Computed values

monoclinic GeSi3C in Cm was studied in DFT (PBEsol), where its DOS near EF (about ±0.4 eV) equals 0.143 states/eV per atom.
Within HSE12s+SOC, Cu(Ta) in 1T-TaS2 in P-3m1 (1-in-9 replacement) is found to have a DOS near EF (about ±0.4 eV) of 0.316 states/eV per atom.
Re substituting for W (site 1 of 2) in TaW4Si10 in I4/mmm (25% Re) was studied in DFT (PBEsol), where its DOS near EF (about ±0.4 eV) equals 0.233 states/eV per atom.
A neutral W vacancy (6-fold site) in Nb2WAlC2 in P3m1 (48-atom cell) was studied in DFT (PBEsol), where its DOS near EF (about ±0.4 eV) equals 0.345 states/eV per atom.
hexagonal Y2NiGe3 in P6/mmm was studied in DFT (PBEsol), where its DOS near EF (about ±0.4 eV) equals 0.393 states/eV per atom.
rhombohedral FeRh4Si2 in R-3m was studied in HSE06 hybrid DFT, where its DOS near EF (about ±0.4 eV) equals 0.223 states/eV per atom, its spin polarization near the Fermi level equals -9.87 % and its maximum atom-resolved spin moment equals 3.579 Bohr magnetons.
Within HSE06 hybrid DFT, monoclinic MgYCu in C2/m is found to have a DOS near EF (about ±0.4 eV) of 0.569 states/eV per atom.
Within DFT (PBEsol), Sn(Mg) (14-fold site) in rhombohedral Mg4Rh2AuCu in R-3m (1-in-16 replacement) is found to have a DOS near EF (about ±0.4 eV) of 0.401 states/eV per atom.
Within rVV10, neutral Vac(Se) (next to 3 Mn) in trigonal LiZrMn2Se6 in P-3m1 (30-atom host supercell) is found to have a DOS near EF (about ±0.4 eV) of 0.494 states/eV per atom, a spin polarization near the Fermi level of 20.98 %, a total spin magnetic moment of the cell of 22.81 Bohr magnetons and a maximum atom-resolved spin moment of 3.796 Bohr magnetons.
Al(Ge) (site 9 of 11) in triclinic SnGe11 in P1 (1-in-33 replacement) was studied in HSE06 hybrid DFT, where its DOS near EF (about ±0.4 eV) equals 0.115 states/eV per atom.
Neutral Y(Pt) (site 4 of 4) in tetragonal Y2Pt9Ag in P4/mmm (24-atom host supercell) was studied in DFT (PBEsol), where its DOS near EF (about ±0.4 eV) equals 0.605 states/eV per atom.
hexagonal ZrWMo2S8 in P-6m2 was studied in vdW-DF-cx, where its DOS near EF (about ±0.4 eV) equals 0.150 states/eV per atom.